Simulation summary

r2SCAN run on inverse Heusler Fe2CoSi [F-43m] finished: volume = 10.8 Å³/atom
r2SCAN run on Al2CuSe4 [I-42m, #121], neutral Vac_Se, Se-rich limit finished: formation energy = 1.75 eV
r2SCAN run on Ga15PbSnSb15 [Cm], (001) surface finished: surface energy = 0.56 J/m2
HSE06 run on AlBiGeO6 [P312, #149] finished: calculated band gap = 1.39 eV
r2SCAN run on AgPd2Hf [I4/mmm, #139] finished: shear modulus = 68 GPa, Young's modulus = 180 GPa
r2SCAN run on GdHf3Ti7TaO24 [Pm] (remark: the magnetic order is undecided) finished: net magnetic moment = 0.19 μB/atom
HSE06 run on double perovskite SmSr2SbO6 (remark: 4f levels left out) finished: calculated band gap = 5.63 eV
r2SCAN run on Gd3Si2O6Cl5 [C2/m] finished: calculated band gap = 4.16 eV
HSE06 with spin-orbit coupling run on Pb2Na2TeSe2 [R-3m, #166] finished: calculated band gap = 1.13 eV
r2SCAN+rVV10 run on BiY3S6 [C2/m, #12] finished: density = 4.26 g/cm³, energy above competing phases = 117 meV/atom, cohesive energy = 5.22 eV/atom
r2SCAN run on Al5Ba2As5 [P3m1, #156] finished: bulk modulus = 59 GPa
r2SCAN run on Sn9As6OS2 [P1] finished: formation energy = -0.20 eV/atom
r2SCAN run on La3CBi [Pnma], (102) surface finished: surface energy = 0.76 J/m2
r2SCAN+rVV10 run on AlRbSi [P4/nmm, #129] finished: formation energy = -0.12 eV/atom
r2SCAN run on Ca6GeAsN2 [P42/mnm, #136] finished: shear modulus = 46 GPa, Young's modulus = 111 GPa
r2SCAN run on CaSb [P-62m, #189] finished: mean energy of a set of vacancies = 1.41 eV
r2SCAN+U run on NiSbAsO4 [Pmc21, #26] finished: bulk modulus = 67 GPa
r2SCAN run on Pt16Ni16Ge6Si24BAs [P1, #1] finished: net magnetic moment = 0.00 μB/atom
r2SCAN+rVV10 run on HfRaN2 [Cmce, #64] finished: formation energy = -1.40 eV/atom
r2SCAN+U run on NbNiBa2O6 [R-3m, #166] finished: density = 6.35 g/cm³, energy above competing phases = 44 meV/atom, states at Fermi level = 0.17 per eV per atom
HSE06 run on chalcopyrite GaInSb2 finished: calculated band gap = 0.47 eV; vs measured: Ga0.5In0.5Sb (alloy, F-43m): band gap = 0.34 eV
r2SCAN+rVV10 run on monoclinic MoGd2O6 (4 2 -1) finished: semilocal electron affinity = 3.97 eV, semilocal ionisation energy = 6.33 eV
r2SCAN run on ThNiGe2 [Cmcm], (001) surface, no spin finished: surface energy = 1.16 J/m2
r2SCAN run on AlVNb13B30 [P-6m2, #187] finished: bulk modulus = 282 GPa
r2SCAN, against HSE06's band edges run on Al3InP4 [P63mc, #186], Si_P finished: defect's deepest level, from the nearer band edge = 0.52 eV, dopant acceptor level above the valence-band top = 0.52 eV
r2SCAN run on α-germanium nitride finished: depth of the self-trapped hole's level = 0.92 eV, hole self-trapping energy = 0.27 eV
r2SCAN run on Cs5InC3N6 [P1, #1] finished: bulk modulus = 18 GPa
r2SCAN run on CaSnO3 [Pnma], (100) surface finished: surface energy = 1.49 J/m2
r2SCAN+rVV10 run on Co3ZrMgCaNaSi3 [P4/nmm, #129] finished: elongation of the equilibrium shape = 1, flatness of the equilibrium shape = 4.33, share of the equilibrium shape on its main form of face = 68 %, mean surface energy of the equilibrium shape = 0.79 J/m², formation energy of a 5 nm particle = -0.356 eV per atom, sphericity of the equilibrium shape = 0.66
HSE06 run on La2TaO6H [P21/c, #14] finished: net magnetic moment = 0.00 μB/atom
r2SCAN+rVV10 run on Al6Rb7Si6 [I4mm, #107] finished: net magnetic moment = 0.00 μB/atom
r2SCAN run on Mn4MoN5 [P63/mmc] finished: volume = 9.5 Å³/atom